DFT results

- Si(111), with one OH on each top Si atom, recoil ejection of Si(OH) from the surface, 1.15 nm² cell, 0 K, initial velocity along the outward normal given to the whole Si(OH) unit, which is anchored by 3 Si-Si bonds and whose Si sits 2.15 Å below the top atom: r2SCAN molecular dynamics (remark: this method missed its lab check on differences between elements' cohesive energies; may be off, as the trajectory didn't conserve energy well; the threshold for a recoil of one of its atoms alone could be quite different) threshold recoil energy 7.53 eV, ratio of the threshold recoil energy Tth to the fixed-atom removal energy E_rem 1.23